Simulation summary

Al₃La₃N₂O₆ (Cm), +3% uniaxial strain along [010] | DFT-PBEsol | longest distance from La to its first shell of neighbours 2.652 Å | mean transverse strain -0.866 %
Cd₃O₄Zn (P-43m) | DFT-PBE | volume 15.6 Å³ per atom